Relaxed structures from a DFT study of these cases:
- triisobutylaluminium adsorbed on a full inhibitor layer of aniline (bound by aniline → C6H6N* + ½ H2; 2.7 per nm²) on bare W(110)
- the reaction [C6H5N]H* + Al(iBu)3 → [C6H5N]Al(iBu)2* + isobutane (Al(iBu)3 = triisobutylaluminium) at a full inhibitor layer of aniline (bound by aniline → C6H6N* + ½ H2; 2.7 per nm²) on bare W(110)
- the reaction Al(iBu)3 → C12H26Al* + H* (by C-H scission; Al(iBu)3 = triisobutylaluminium) at a full inhibitor layer of aniline (bound by aniline → C6H6N* + ½ H2; 2.7 per nm²) on bare W(110)
- the reaction Al(iBu)3 → Al(iBu)2* + iBu* (Al(iBu)3 = triisobutylaluminium) at a full inhibitor layer of aniline (bound by aniline → C6H6N* + ½ H2; 2.7 per nm²) on bare W(110)
- triisobutylaluminium adsorbed on a full inhibitor layer of aniline (bound by aniline → C6H6N* + ½ H2; 2.7 per nm²), less one molecule per cell, on bare W(110)
- the reaction Al(iBu)3 → Al(iBu)2* + iBu* (Al(iBu)3 = triisobutylaluminium) at a full inhibitor layer of aniline (bound by aniline → C6H6N* + ½ H2; 2.7 per nm²), less one molecule per cell, on bare W(110)

They can include metastable forms and reference structures, such as a clean host or a free molecule. Learned potentials proposed many of the starting structures, and made any amorphous part.

A slab (AlC36H51N4W84), relaxed in r2SCAN+rVV10 with the first 42 atoms held:
176
Lattice="12.9382 0 0 -5.9863 11.47 0 0 0 30" pbc="T T F"
W 3.862 0.273 6
W 11.586 0.819 6
W 6.373 1.365 6
W 1.159 1.912 6
W 8.883 2.458 6
W 3.669 3.004 6
W -1.545 3.55 6
W 6.179 4.096 6
W 0.965 4.643 6
W 8.69 5.189 6
W 3.476 5.735 6
W -1.738 6.281 6
W 5.986 6.827 6
W 0.772 7.374 6
W 8.497 7.92 6
W 3.283 8.466 6
W -1.931 9.012 6
W 5.793 9.558 6
W 0.579 10.104 6
W -4.635 10.651 6
W 3.09 11.197 6
W 0 0 8.235
W 7.724 0.546 8.235
W 2.51 1.092 8.235
W 10.235 1.639 8.235
W 5.021 2.185 8.235
W -0.193 2.731 8.235
W 7.531 3.277 8.235
W 2.317 3.823 8.235
W 10.042 4.37 8.235
W 4.828 4.916 8.235
W -0.386 5.462 8.235
W 7.338 6.008 8.235
W 2.124 6.554 8.235
W -3.09 7.101 8.235
W 4.635 7.647 8.235
W -0.579 8.193 8.235
W 7.145 8.739 8.235
W 1.931 9.285 8.235
W -3.283 9.832 8.235
W 4.441 10.378 8.235
W -0.772 10.924 8.235
W -1.541 3.552 10.444
W 6.191 4.07 10.439
W 8.71 5.2 10.447
W 0.763 7.401 10.432
W 3.28 8.455 10.45
W 0.588 10.112 10.433
W 3.097 11.177 10.445
W 3.876 0.287 10.455
W 11.588 0.841 10.459
W 6.356 1.351 10.47
W 1.16 1.916 10.529
W 8.89 2.454 10.468
W 3.665 3.008 10.527
W 0.974 4.644 10.496
W 3.467 5.739 10.502
W -1.748 6.282 10.467
W 5.991 6.826 10.467
W 8.492 7.926 10.481
W -1.938 9.019 10.467
W 5.8 9.56 10.521
W -4.639 10.65 10.503
W 7.56 3.289 12.549
W 10.265 1.706 12.573
W -0.388 5.506 12.561
W 7.298 6.032 12.604
W -0.617 8.186 12.615
W -3.299 9.781 12.613
W 4.388 10.435 12.605
W 7.794 0.565 12.711
W 2.608 1.046 12.691
W -0.161 2.772 12.692
W 10.023 4.394 12.676
W 4.919 4.828 12.692
W 2.056 6.559 12.672
W -3.061 7.119 12.689
W 4.579 7.665 12.694
W 1.908 9.275 12.676
W -0.731 10.905 12.662
W 5.088 2.138 12.805
W 7.068 8.706 12.763
W 6.789 11.468 12.83
W 2.303 3.899 12.862
N 2.66 5.575 14.424
N 9.879 5.731 14.413
N 1.05 3.122 14.459
C 4.022 6.042 14.575
C 0.075 9.529 14.551
C -5.197 10.391 14.626
C -3.835 11.021 14.556
C 1.022 1.728 14.705
C 6.418 5.453 14.693
C 6.222 0.521 14.763
C 2.267 0.997 14.806
C 5.024 5.017 14.824
H 8.968 5.585 14.84
C 6.79 6.875 14.773
C 5.694 7.848 14.841
C 1.509 9.365 14.819
C 2.296 10.577 14.752
C -0.591 10.813 14.808
C 7.668 0.433 14.873
C 4.32 7.424 14.878
H -0.523 8.65 14.86
C -0.244 1.116 14.997
N 5.588 1.778 15.004
H 6.346 2.468 14.965
H 7.772 9.363 14.998
H -3.071 10.422 15.057
H 3.322 10.525 15.129
C 6.602 11.179 15.068
H 0.687 3.702 15.211
H 7.121 4.776 15.172
H 11.857 1.736 15.297
H 2.129 5.528 15.293
H -1.44 3.921 15.437
H 7.66 7.092 15.392
H 3.581 8.049 15.359
H 5.884 8.771 15.372
H -1.472 10.861 15.435
H 8.176 1.188 15.458
H 3.04 1.393 15.458
H 4.766 4.204 15.491
C -2.131 5.928 15.488
H 1.805 8.556 15.478
H 5.741 10.722 15.537
H -2.724 7.959 15.823
C -1.326 4.88 15.93
C -2.079 7.151 16.159
H 7.725 3.221 16.319
H 3.217 3.439 16.516
Al 5.43 2.081 17.042
C -0.449 5.064 16.997
H 9.636 1.972 17.102
C -1.2 7.335 17.217
C 7.128 3.186 17.251
H 2.837 0.217 17.381
C 3.77 3.162 17.427
H 0.155 4.235 17.355
H 6.799 4.226 17.393
H 2.44 5.633 17.459
H -2.5 10.05 17.512
H -0.132 10.968 17.476
C -0.375 6.296 17.635
H 8.467 0.795 17.727
H 4.814 5.024 17.737
H -1.156 8.295 17.718
H 9.533 4.427 17.884
C 9.039 1.691 17.98
H 3.066 2.535 17.998
C 5.545 0.368 18.075
C -2.808 10.929 18.09
C 4.057 4.423 18.259
C 8.128 2.852 18.374
C 2.827 5.309 18.429
H 0.306 6.443 18.463
H -3.663 10.635 18.705
H 6.393 0.543 18.754
H 9.734 1.436 18.784
C 8.973 4.068 18.755
H 2.028 4.758 18.937
C -1.649 11.441 18.94
H 3.045 6.206 19.017
H 8.34 4.888 19.103
H 7.575 2.541 19.272
H 3.981 0.865 19.469
H 5.524 3.44 19.539
H 9.694 3.837 19.544
H -0.88 9.501 19.541
C 4.62 4.048 19.627
C -1.274 10.411 20.005
H 3.884 3.466 20.191
H 4.871 4.933 20.218
H -2.132 10.128 20.622
H -0.495 10.8 20.665

A slab (AlC36H51N4W84), relaxed in r2SCAN+rVV10 with the first 42 atoms held:
176
Lattice="12.9382 0 0 -5.9863 11.47 0 0 0 30" pbc="T T F"
W 3.862 0.273 6
W 11.586 0.819 6
W 6.373 1.365 6
W 1.159 1.912 6
W 8.883 2.458 6
W 3.669 3.004 6
W -1.545 3.55 6
W 6.179 4.096 6
W 0.965 4.643 6
W 8.69 5.189 6
W 3.476 5.735 6
W -1.738 6.281 6
W 5.986 6.827 6
W 0.772 7.374 6
W 8.497 7.92 6
W 3.283 8.466 6
W -1.931 9.012 6
W 5.793 9.558 6
W 0.579 10.104 6
W -4.635 10.651 6
W 3.09 11.197 6
W 0 0 8.235
W 7.724 0.546 8.235
W 2.51 1.092 8.235
W 10.235 1.639 8.235
W 5.021 2.185 8.235
W -0.193 2.731 8.235
W 7.531 3.277 8.235
W 2.317 3.823 8.235
W 10.042 4.37 8.235
W 4.828 4.916 8.235
W -0.386 5.462 8.235
W 7.338 6.008 8.235
W 2.124 6.554 8.235
W -3.09 7.101 8.235
W 4.635 7.647 8.235
W -0.579 8.193 8.235
W 7.145 8.739 8.235
W 1.931 9.285 8.235
W -3.283 9.832 8.235
W 4.441 10.378 8.235
W -0.772 10.924 8.235
W -1.543 3.552 10.443
W 6.192 4.071 10.44
W 8.708 5.2 10.45
W 0.764 7.401 10.433
W 3.281 8.455 10.449
W 0.588 10.112 10.434
W 3.098 11.176 10.445
W 3.877 0.286 10.454
W 11.587 0.842 10.459
W 6.357 1.351 10.471
W 1.159 1.916 10.529
W 8.889 2.454 10.47
W 3.664 3.007 10.525
W 0.973 4.644 10.496
W 3.467 5.739 10.5
W -1.749 6.282 10.467
W 5.991 6.825 10.466
W 8.492 7.924 10.481
W -1.938 9.018 10.466
W 5.801 9.559 10.521
W -4.638 10.652 10.5
W 10.263 1.706 12.575
W 7.558 3.295 12.554
W -0.388 5.507 12.561
W 7.299 6.033 12.617
W -0.615 8.184 12.614
W -3.297 9.783 12.612
W 4.387 10.434 12.607
W 7.793 0.566 12.709
W 2.61 1.046 12.692
W -0.167 2.774 12.69
W 10.026 4.393 12.68
W 4.912 4.826 12.681
W 2.06 6.557 12.671
W -3.062 7.119 12.689
W 4.592 7.658 12.698
W 7.069 8.722 12.741
W 1.91 9.272 12.678
W -0.73 10.904 12.663
W 12.776 0.007 12.829
W 5.084 2.134 12.802
W 2.297 3.896 12.862
N 2.656 5.567 14.424
N 9.885 5.729 14.415
N 1.045 3.109 14.455
C 0.088 9.524 14.549
C 4.022 6.018 14.581
C -5.188 10.381 14.616
C -3.825 11.013 14.555
C 1.02 1.713 14.7
C 6.407 5.393 14.732
C 2.307 10.578 14.742
C 6.228 0.517 14.764
C 2.27 0.99 14.806
C 5.008 4.978 14.822
H 8.975 5.588 14.845
C 6.797 6.794 14.807
C 5.722 7.795 14.839
C 1.523 9.363 14.818
C -0.583 10.806 14.807
C 7.674 0.432 14.87
C 4.339 7.398 14.88
H -0.508 8.643 14.859
C -0.242 1.098 15.006
N 5.591 1.773 15.006
H 6.349 2.462 14.974
H 7.782 9.35 14.982
H -3.063 10.418 15.063
H 3.333 10.53 15.118
C 6.61 11.162 15.07
H 0.695 3.686 15.215
H 7.103 4.693 15.188
H 11.859 1.716 15.308
H 2.12 5.53 15.29
H -1.378 3.962 15.423
H 7.675 7.015 15.411
H 3.611 8.032 15.367
H 5.93 8.717 15.364
H -1.462 10.85 15.437
H 8.181 1.186 15.455
H 3.036 1.387 15.465
H 4.725 4.146 15.453
C -2.122 5.949 15.482
H 1.824 8.557 15.479
H 5.753 10.695 15.536
H -2.769 7.963 15.828
C -1.28 4.925 15.912
C -2.096 7.173 16.153
H 7.749 3.161 16.35
H 3.215 3.437 16.531
C -0.389 5.137 16.962
H 9.62 1.817 17.148
Al 5.424 2.062 17.051
C -1.204 7.384 17.195
C 7.146 3.127 17.278
H 0.245 4.327 17.312
H 2.782 0.253 17.386
C 3.782 3.173 17.437
H 6.842 4.173 17.433
H 2.506 5.68 17.413
H -2.602 10.07 17.541
H -0.211 10.935 17.488
C -0.337 6.373 17.595
H 8.389 0.689 17.742
H 4.864 5.022 17.7
H -1.177 8.347 17.692
H 9.603 4.265 17.91
C 8.995 1.556 18.013
H 3.081 2.567 18.034
C 5.49 0.346 18.083
C -2.886 10.966 18.106
C 4.096 4.449 18.237
C 8.131 2.754 18.402
C 2.886 5.365 18.389
H 0.357 6.541 18.409
H -3.749 10.704 18.724
H 6.343 0.499 18.762
H 9.664 1.265 18.826
C 9.025 3.935 18.781
H 2.076 4.843 18.909
H 3.125 6.269 18.959
C -1.713 11.456 18.951
H 8.429 4.784 19.123
H 7.563 2.469 19.299
H 3.939 0.893 19.473
H 5.541 3.461 19.539
H 9.733 3.675 19.574
C 4.654 4.095 19.613
H -1.006 9.498 19.57
C -1.366 10.425 20.026
H 3.905 3.548 20.194
H 4.93 4.988 20.18
H -2.231 10.178 20.649
H -0.572 10.796 20.678

A slab (AlC36H51N4W84), relaxed in r2SCAN+rVV10 with the first 42 atoms held:
176
Lattice="12.9382 0 0 -5.9863 11.47 0 0 0 30" pbc="T T F"
W 3.862 0.273 6
W 11.586 0.819 6
W 6.373 1.365 6
W 1.159 1.912 6
W 8.883 2.458 6
W 3.669 3.004 6
W -1.545 3.55 6
W 6.179 4.096 6
W 0.965 4.643 6
W 8.69 5.189 6
W 3.476 5.735 6
W -1.738 6.281 6
W 5.986 6.827 6
W 0.772 7.374 6
W 8.497 7.92 6
W 3.283 8.466 6
W -1.931 9.012 6
W 5.793 9.558 6
W 0.579 10.104 6
W -4.635 10.651 6
W 3.09 11.197 6
W 0 0 8.235
W 7.724 0.546 8.235
W 2.51 1.092 8.235
W 10.235 1.639 8.235
W 5.021 2.185 8.235
W -0.193 2.731 8.235
W 7.531 3.277 8.235
W 2.317 3.823 8.235
W 10.042 4.37 8.235
W 4.828 4.916 8.235
W -0.386 5.462 8.235
W 7.338 6.008 8.235
W 2.124 6.554 8.235
W -3.09 7.101 8.235
W 4.635 7.647 8.235
W -0.579 8.193 8.235
W 7.145 8.739 8.235
W 1.931 9.285 8.235
W -3.283 9.832 8.235
W 4.441 10.378 8.235
W -0.772 10.924 8.235
W 3.868 0.264 10.445
W 3.646 3.017 10.435
W 6.204 4.08 10.434
W 0.757 7.382 10.434
W 3.29 8.448 10.42
W 0.587 10.097 10.419
W 3.126 11.18 10.432
W 11.589 0.843 10.49
W 6.369 1.381 10.459
W 1.136 1.914 10.486
W 8.882 2.482 10.518
W -1.576 3.559 10.486
W 0.954 4.633 10.482
W 8.686 5.166 10.539
W 3.461 5.746 10.471
W -1.759 6.279 10.479
W 6 6.825 10.472
W 8.489 7.935 10.488
W -1.928 9.032 10.468
W 5.798 9.556 10.527
W -4.643 10.653 10.494
W 7.832 0.498 12.577
W 2.565 1.126 12.573
W 5.068 2.136 12.609
W 4.875 4.809 12.597
W -0.38 5.485 12.602
W 2.123 6.516 12.628
W -3.052 7.167 12.628
W -0.585 8.204 12.623
W 1.938 9.195 12.6
W 4.367 10.383 12.607
W 10.278 1.706 12.704
W -0.203 2.798 12.728
W 2.301 3.799 12.706
W 7.266 6.021 12.676
W 4.618 7.625 12.726
W -3.271 9.83 12.734
W -0.684 10.886 12.685
W 12.813 0.033 12.795
W 10.037 4.477 12.848
W 7.074 8.789 12.79
W 7.592 3.228 12.913
N 1.431 2.309 14.264
N 2.574 5.344 14.35
C 1.448 0.85 14.427
N 6.17 1.959 14.37
C 6.552 0.561 14.492
N -2.918 6.066 14.478
H 9.529 2.176 14.608
C 3.936 5.756 14.591
C 0.117 9.608 14.612
C 2.446 10.401 14.554
C 2.692 0.139 14.707
C 7.97 0.311 14.69
C 8.981 3.183 14.749
C 6.292 5.029 14.72
H -0.31 5.354 14.72
C 1.544 9.292 14.747
C 7.147 10.177 14.712
H 9.893 3.85 14.781
C 4.876 4.692 14.775
C -4.53 9.441 14.808
C -0.397 10.974 14.797
H 9.113 6.041 14.931
C 6.757 6.394 14.854
C 4.306 7.13 14.878
C 5.717 7.438 14.864
C -3.318 10.189 14.947
H 3.474 10.24 14.895
C 0.249 0.177 14.956
H -0.549 8.841 15.021
H 3.528 0.71 15.082
H 1.689 2.784 15.129
H 6.957 4.278 15.121
H 1.993 5.277 15.181
H 8.534 0.961 15.324
Al 11.522 1.374 15.276
H 5.943 2.41 15.251
H 4.53 3.781 15.252
C -0.619 6.232 15.334
H 8.396 8.461 15.264
H 6.32 9.789 15.283
C -1.983 6.546 15.414
H 3.626 7.782 15.415
H 1.826 8.471 15.391
H 5.964 8.294 15.468
H -2.491 9.721 15.463
H 7.559 6.56 15.574
H -1.146 11.152 15.556
H -0.147 3.623 15.754
H 0.165 0.36 16.042
H 4.799 10.537 16.038
C 8.729 3.139 16.347
H 1.311 6.451 16.277
C 0.262 6.714 16.305
C -0.701 2.922 16.388
C -2.415 7.335 16.491
C 10.637 0.027 16.551
H 9.551 0.106 16.645
H -1.601 3.489 16.645
H -3.473 7.547 16.597
H 7.169 1.582 16.655
H 9.516 2.466 16.702
H 9.952 4.902 16.788
H 8.205 5.201 16.831
H 1.865 1.72 16.91
H 6.591 3.258 16.864
C 7.444 2.582 16.979
H 2.016 3.49 17.013
C 8.99 4.471 17.044
C -0.174 7.528 17.338
C -1.529 7.825 17.436
C 1.601 2.599 17.504
C 0.094 2.744 17.707
H 5.433 9.141 17.829
C 5.175 11.299 17.985
H 6.264 11.449 18.021
H 7.631 2.52 18.055
H 8.987 4.313 18.126
H 0.531 7.902 18.07
H -0.234 1.836 18.216
H 0.153 4.851 18.223
H -1.901 8.433 18.253
H 3.844 9.644 18.412
H 2.114 2.503 18.465
C 4.915 9.868 18.461
H 10.595 1.847 18.596
C -0.17 3.906 18.667
C 10.499 0.816 18.942
H -1.236 4 18.887
H 9.43 0.59 19.014
H 5.247 9.715 19.493
H 0.361 3.774 19.615
H 10.922 0.756 19.948

A slab (AlC36H51N4W84), relaxed in r2SCAN+rVV10 with the first 42 atoms held:
176
Lattice="12.9382 0 0 -5.9863 11.47 0 0 0 30" pbc="T T F"
W 3.862 0.273 6
W 11.586 0.819 6
W 6.373 1.365 6
W 1.159 1.912 6
W 8.883 2.458 6
W 3.669 3.004 6
W -1.545 3.55 6
W 6.179 4.096 6
W 0.965 4.643 6
W 8.69 5.189 6
W 3.476 5.735 6
W -1.738 6.281 6
W 5.986 6.827 6
W 0.772 7.374 6
W 8.497 7.92 6
W 3.283 8.466 6
W -1.931 9.012 6
W 5.793 9.558 6
W 0.579 10.104 6
W -4.635 10.651 6
W 3.09 11.197 6
W 0 0 8.235
W 7.724 0.546 8.235
W 2.51 1.092 8.235
W 10.235 1.639 8.235
W 5.021 2.185 8.235
W -0.193 2.731 8.235
W 7.531 3.277 8.235
W 2.317 3.823 8.235
W 10.042 4.37 8.235
W 4.828 4.916 8.235
W -0.386 5.462 8.235
W 7.338 6.008 8.235
W 2.124 6.554 8.235
W -3.09 7.101 8.235
W 4.635 7.647 8.235
W -0.579 8.193 8.235
W 7.145 8.739 8.235
W 1.931 9.285 8.235
W -3.283 9.832 8.235
W 4.441 10.378 8.235
W -0.772 10.924 8.235
W 3.869 0.27 10.441
W 0.761 7.401 10.426
W 3.289 8.452 10.434
W 0.594 10.104 10.431
W 3.125 11.186 10.436
W 11.598 0.839 10.468
W 6.354 1.358 10.455
W 1.151 1.915 10.532
W 8.899 2.48 10.504
W 3.64 3.013 10.48
W -1.563 3.554 10.476
W 6.203 4.077 10.465
W 0.965 4.643 10.485
W 8.689 5.195 10.496
W 3.464 5.741 10.482
W -1.764 6.276 10.474
W 5.991 6.817 10.463
W 8.482 7.918 10.478
W -1.926 9.024 10.465
W 5.804 9.557 10.514
W -4.629 10.654 10.494
W -0.391 5.511 12.538
W 7.838 0.523 12.614
W 2.077 6.564 12.63
W -0.592 8.235 12.631
W 1.939 9.239 12.634
W -3.293 9.802 12.626
W 4.417 10.416 12.596
W 2.636 1.048 12.713
W 10.257 1.698 12.657
W 5.024 2.153 12.651
W -0.158 2.776 12.67
W 7.507 3.222 12.663
W 4.851 4.855 12.653
W 7.257 6.03 12.706
W -3.031 7.167 12.65
W 4.618 7.633 12.716
W 7.099 8.735 12.684
W -0.695 10.916 12.682
W 12.821 0.026 12.834
W 2.267 3.895 12.861
W 10.04 4.356 12.925
H 8.307 4.627 13.675
N 6.209 2.049 14.376
N 2.563 5.586 14.409
C 6.526 0.636 14.544
N 1.057 3.018 14.455
N -2.889 6.046 14.474
C 3.934 5.992 14.587
C -5.015 10.283 14.619
C -3.659 10.948 14.595
C 1.111 1.604 14.654
H 10.361 1.992 14.655
C -0.01 9.698 14.686
C 2.366 10.412 14.723
C 7.932 0.337 14.763
C 2.392 0.942 14.836
C 10.204 3.115 14.83
C 4.839 4.895 14.842
C 5.75 7.647 14.849
C 1.415 9.345 14.821
C -0.472 11.087 14.821
H -0.415 5.129 14.938
C 6.242 5.213 14.87
H 9.128 6.074 14.893
C 6.749 6.56 14.908
C 4.334 7.357 14.894
C -0.116 0.958 15.026
H 7.953 9.245 14.964
H -0.698 8.953 15.098
H 3.38 10.227 15.095
H -2.888 10.383 15.125
C 6.772 11.031 15.087
H 6.008 2.536 15.248
H -1.745 3.404 15.214
H 6.9 4.437 15.24
H 1.993 5.64 15.247
H 8.526 1.026 15.326
H 0.745 3.531 15.279
H 6.034 8.569 15.34
H 12.011 1.565 15.394
H 4.455 4.024 15.364
H 3.643 8.034 15.379
H 1.651 8.461 15.403
H -1.322 11.337 15.444
C -1.994 6.478 15.47
H 5.921 10.532 15.533
H 3.091 1.35 15.562
C -0.715 5.937 15.617
H 7.592 6.747 15.572
H 8.289 2.696 15.705
C 9.262 3.036 16.073
H 8.666 5.127 16.281
H -3.394 7.9 16.261
C -2.414 7.451 16.389
H 10.053 1.03 16.573
C 0.094 6.325 16.683
H 1.058 5.852 16.843
C 8.999 4.296 16.907
C 9.827 1.989 17.049
H 6.699 1.801 17.153
H 5.394 2.97 17.254
H 9.918 4.653 17.387
H 5.617 5.905 17.44
C -1.596 7.852 17.434
H 10.756 2.367 17.487
C -0.334 7.285 17.592
C 6.242 2.549 17.818
H 7.941 6.99 17.778
H 9.132 1.784 17.872
H -0.775 11.439 18.017
H 3.873 1.12 18.067
H -1.944 8.61 18.127
Al 7.509 4.026 18.178
H 4.785 7.263 18.175
C 5.3 6.325 18.405
H 0.303 7.579 18.416
H 7.065 8.412 18.358
C 4.707 0.712 18.644
C 7.517 7.466 18.668
H 4.575 5.636 18.846
C 5.69 1.811 19.047
H 7.409 0.516 19.269
C 6.497 6.545 19.328
H 8.348 7.686 19.341
H 4.295 0.196 19.517
H 5.153 2.533 19.677
C 7.14 5.201 19.723
C 6.829 1.221 19.873
H 7.515 1.999 20.23
H 6.131 7.048 20.234
H 8.047 5.391 20.311
H 6.457 4.66 20.392
H 6.461 0.685 20.751

A slab (AlC36H51N4W84), relaxed in r2SCAN+rVV10 with the first 42 atoms held:
176
Lattice="12.9382 0 0 -5.9863 11.47 0 0 0 30" pbc="T T F"
W 3.862 0.273 6
W 11.586 0.819 6
W 6.373 1.365 6
W 1.159 1.912 6
W 8.883 2.458 6
W 3.669 3.004 6
W -1.545 3.55 6
W 6.179 4.096 6
W 0.965 4.643 6
W 8.69 5.189 6
W 3.476 5.735 6
W -1.738 6.281 6
W 5.986 6.827 6
W 0.772 7.374 6
W 8.497 7.92 6
W 3.283 8.466 6
W -1.931 9.012 6
W 5.793 9.558 6
W 0.579 10.104 6
W -4.635 10.651 6
W 3.09 11.197 6
W 0 0 8.235
W 7.724 0.546 8.235
W 2.51 1.092 8.235
W 10.235 1.639 8.235
W 5.021 2.185 8.235
W -0.193 2.731 8.235
W 7.531 3.277 8.235
W 2.317 3.823 8.235
W 10.042 4.37 8.235
W 4.828 4.916 8.235
W -0.386 5.462 8.235
W 7.338 6.008 8.235
W 2.124 6.554 8.235
W -3.09 7.101 8.235
W 4.635 7.647 8.235
W -0.579 8.193 8.235
W 7.145 8.739 8.235
W 1.931 9.285 8.235
W -3.283 9.832 8.235
W 4.441 10.378 8.235
W -0.772 10.924 8.235
W 3.869 0.27 10.441
W 0.761 7.401 10.426
W 3.289 8.452 10.434
W 0.594 10.105 10.43
W 3.125 11.187 10.436
W 11.598 0.838 10.468
W 6.354 1.358 10.455
W 1.15 1.915 10.531
W 8.898 2.48 10.503
W 3.64 3.013 10.48
W -1.562 3.554 10.476
W 6.202 4.077 10.466
W 0.965 4.643 10.485
W 8.689 5.195 10.495
W 3.464 5.741 10.482
W -1.764 6.276 10.474
W 5.991 6.817 10.462
W 8.482 7.918 10.478
W -1.925 9.024 10.464
W 5.803 9.557 10.514
W -4.63 10.654 10.493
W -0.39 5.513 12.539
W 7.837 0.524 12.613
W 2.077 6.564 12.63
W -3.03 7.169 12.649
W -0.592 8.236 12.63
W 1.94 9.239 12.635
W -3.294 9.803 12.627
W 4.416 10.416 12.596
W 2.635 1.049 12.714
W 10.256 1.699 12.657
W 5.024 2.153 12.65
W -0.16 2.777 12.669
W 7.506 3.222 12.664
W 4.85 4.855 12.653
W 7.258 6.03 12.703
W 4.619 7.634 12.716
W 7.1 8.735 12.684
W -0.695 10.916 12.681
W 12.823 0.028 12.83
W 2.266 3.895 12.86
W 10.04 4.356 12.924
H 8.308 4.626 13.676
N 6.211 2.049 14.376
N 2.564 5.585 14.409
C 6.528 0.636 14.544
N 1.055 3.015 14.453
N -2.888 6.046 14.471
C 3.934 5.992 14.587
C -5.009 10.28 14.62
C -3.655 10.947 14.596
C 1.112 1.601 14.651
H 10.362 1.989 14.654
C -0.009 9.699 14.684
C 2.368 10.412 14.725
C 7.934 0.337 14.763
C 2.394 0.941 14.837
C 10.206 3.114 14.828
C 4.841 4.896 14.844
C 1.416 9.345 14.821
C -0.47 11.087 14.821
H -0.424 5.109 14.926
C 6.244 5.215 14.87
H 9.129 6.08 14.89
C 6.749 6.561 14.907
C 4.334 7.357 14.894
C 5.749 7.648 14.85
C -0.115 0.954 15.025
H 7.959 9.244 14.969
H -0.697 8.953 15.095
H 3.38 10.227 15.1
H -2.883 10.383 15.127
C 6.776 11.027 15.085
H 6.006 2.535 15.248
H -1.742 3.401 15.213
H 6.903 4.438 15.239
H 1.991 5.646 15.245
H 8.526 1.028 15.326
H 0.747 3.528 15.279
H 6.033 8.57 15.342
H 12.011 1.559 15.393
H 4.457 4.024 15.364
H 3.642 8.033 15.379
H 1.651 8.459 15.4
H -1.32 11.338 15.444
C -1.989 6.469 15.468
H 5.925 10.527 15.53
H 3.09 1.351 15.565
C -0.715 5.915 15.611
H 7.595 6.75 15.566
H 8.289 2.702 15.704
C 9.264 3.038 16.072
H 8.682 5.132 16.276
H -3.376 7.899 16.266
C -2.399 7.441 16.392
H 10.052 1.031 16.573
C 0.097 6.287 16.681
H 1.055 5.8 16.84
C 9.009 4.3 16.904
C 9.824 1.99 17.048
H 6.679 1.832 17.164
H 5.393 3.023 17.253
H 9.931 4.653 17.382
C -1.578 7.826 17.44
H 10.752 2.366 17.49
H 5.569 5.908 17.46
C -0.323 7.244 17.596
H 7.871 7.039 17.731
C 6.232 2.592 17.823
H 9.126 1.784 17.868
H 5.121 0.049 18.027
H 3.819 1.239 18.093
H -1.919 8.583 18.137
Al 7.517 4.055 18.174
H 4.722 7.243 18.221
H 6.983 8.445 18.332
C 5.267 6.319 18.433
H 0.316 7.524 18.425
C 7.464 7.51 18.632
C 4.646 0.804 18.661
H 4.573 5.611 18.894
C 5.664 1.873 19.056
H 7.343 0.525 19.269
C 6.482 6.57 19.324
H 8.309 7.751 19.28
H 4.227 0.299 19.536
H 5.154 2.612 19.688
C 7.166 5.244 19.712
C 6.791 1.25 19.875
H 7.504 2.006 20.224
H 6.13 7.071 20.236
H 8.086 5.459 20.27
H 6.515 4.697 20.407
H 6.412 0.729 20.758
